HSE06@PBE gives a freestanding sheet of monoclinic Ga3Te2Se (C2/m, #12) (1 layer thick) an ionization potential of 5.5 eV.
PBE+D3(BJ) predicts that a substitutional selenium dopant (Se_Te) in tellurium-I (1 in every 27 substituted) has a lattice constant a of 4.347 Å, a lattice constant c of 5.939 Å, a mean distance from the doped site to its 2 nearest neighbours of 2.688 Å and a change in volume per atom of -1.261 %.